Simulation summary

crystal	symmetry	case	functional	theoretical band gap [eV]	experiment
27R-silicon carbide	-	-	HSE06	2.92	SiC (2H, P63mc): band gap 3.3 eV (298 K, indirect, approximate)
Sc2InGaN4	Cmmm	-	Hartree-Fock	8.59	-
SnGeSSe	R3m, #160	(0001) in-plane biaxial strain of +1.5%	HSE06	0.58	-
ferroelectric lithium niobate	R3c, #161	under +2.4% shear between [0001] and [1-100]	MGGAC	4.12	LiNbO3 (R3c): optical gap 3.9 eV (single crystal, 298 K, approximate, absorption edge near 320 nm, undoped, unreduced)